Simulation summary

- Hf2V [#164], at 1 GPa: DFT (PBEsol) near-Fermi-level density of states (DOS, window half-width ≈ 0.2 eV) 1.045 states/eV per atom
- Ga3AlN2P2 [#8], -2.4% uniaxial strain along [010]: PBEsol+D3 near-Fermi-level density of states (DOS, window half-width ≈ 0.2 eV) 0.052 states/eV per atom
- RbLi4La [#191]: DFT (PBE) near-Fermi-level density of states (DOS, window half-width ≈ 0.2 eV) 0.868 states/eV per atom
- titanium nitride, +1.5% shear strain between [001] and [110]: LDA (VWN) near-Fermi-level density of states (DOS, window half-width ≈ 0.2 eV) 0.423 states/eV per atom, Fermi-surface average of vF 6.997 10⁵ m/s
- CdMnO2 [#166], at 5 GPa: DFT (LDA) (remark: doubtful) near-Fermi-level density of states (DOS, window half-width ≈ 0.2 eV) 0.179 states/eV per atom, spin polarization near EF 82.86 %
- Pt2IrNiSi4 [#6]: DFT (LDA) near-Fermi-level density of states (DOS, window half-width ≈ 0.2 eV) 0.254 states/eV per atom
- tungsten diarsenide [#139]: r2SCAN+rVV10 near-Fermi-level density of states (DOS, window half-width ≈ 0.2 eV) 0.675 states/eV per atom, Fermi-surface average of vF 5.316 10⁵ m/s
- Co3InN [Pm-3m], +2% uniaxial strain along [111]: rSCAN near-Fermi-level density of states (DOS, window half-width ≈ 0.2 eV) 0.359 states/eV per atom, spin polarization near EF -48.64 %, largest on-site spin moment 1.127 Bohr magnetons
- VSi3C4 [P3m1]: rev-vdW-DF2 near-Fermi-level density of states (DOS, window half-width ≈ 0.2 eV) 0.289 states/eV per atom, spin polarization near EF -24.09 %, largest on-site spin moment 0.410 Bohr magnetons
- zinc blende tantalum nitride [#216]: DFT (LDA) near-Fermi-level density of states (DOS, window half-width ≈ 0.2 eV) 0.600 states/eV per atom, Fermi-surface average of vF 4.052 10⁵ m/s
- HfZrN2 [#59]: DFT (PBEsol) near-Fermi-level density of states (DOS, window half-width ≈ 0.2 eV) 0.240 states/eV per atom
- FeBS3 [#167]: DFT (PBE) near-Fermi-level density of states (DOS, window half-width ≈ 0.2 eV) 0.496 states/eV per atom
- RuCoSi4 [#166]: DFT (PBE) near-Fermi-level density of states (DOS, window half-width ≈ 0.2 eV) 0.359 states/eV per atom
- Ni2SiGe [Pmc21], -2.25% uniaxial strain along [010], other dimensions held: DFT (PBE) near-Fermi-level density of states (DOS, window half-width ≈ 0.2 eV) 0.282 states/eV per atom, E_strained − E_unstrained 4.225 meV/atom, longitudinal stress in uniaxial tension (+) or compression (−) -4.498 GPa
- B2 AlCo [#221]: SCAN near-Fermi-level density of states (DOS, window half-width ≈ 0.2 eV) 0.354 states/eV per atom, Fermi-surface average of vF 3.216 10⁵ m/s
- hcp iron [#194]: DFT (PBEsol) (remark: doubtful) near-Fermi-level density of states (DOS, window half-width ≈ 0.2 eV) 1.244 states/eV per atom, Fermi-surface average of vF 3.642 10⁵ m/s
- TaRu [#123], started as Cmmm: DFT (PBEsol) near-Fermi-level density of states (DOS, window half-width ≈ 0.2 eV) 0.982 states/eV per atom, Fermi-surface average of vF 5.038 10⁵ m/s, ΔE relative to P4/mmm 0.85 meV/atom
- Pt4GeSi3 [#6], -2.4% biaxial strain in the (100) plane: DFT (LDA) near-Fermi-level density of states (DOS, window half-width ≈ 0.2 eV) 0.256 states/eV per atom, E_strained − E_unstrained 14.82 meV/atom, avg. in-plane stress (+ = tension) -6.366 GPa
- InGaNAs [P3m1]: DFT (PBE) near-Fermi-level density of states (DOS, window half-width ≈ 0.2 eV) 0.114 states/eV per atom
- TiNiSi4 [#166], -3% uniaxial strain along [1-100]: DFT (PBEsol) near-Fermi-level density of states (DOS, window half-width ≈ 0.2 eV) 0.341 states/eV per atom, E_strained − E_unstrained 6.408 meV/atom, longitudinal stress in uniaxial tension (+) or compression (−) -4.530 GPa
- omega-tantalum: PBE+SOC near-Fermi-level density of states (DOS, window half-width ≈ 0.2 eV) 1.063 states/eV per atom, Fermi-surface average of vF 4.151 10⁵ m/s
- Fe3Sn [#225]: DFT (PBEsol) near-Fermi-level density of states (DOS, window half-width ≈ 0.2 eV) 0.882 states/eV per atom, Fermi-surface average of vF 3.323 10⁵ m/s, spin polarization near EF -42.35 %, largest on-site spin moment 2.589 Bohr magnetons; vs lab value: Fe3Sn (D0_19, P63/mmc): ordered moment 2.27 μB (for Fe, 77 K)
- B2 titanium aluminide [#221]: PBEsol+U near-Fermi-level density of states (DOS, window half-width ≈ 0.2 eV) 1.162 states/eV per atom, Fermi-surface average of vF 2.718 10⁵ m/s
- SiSn [#38]: DFT (r2SCAN) (remark: doubtful) near-Fermi-level density of states (DOS, window half-width ≈ 0.2 eV) 0.048 states/eV per atom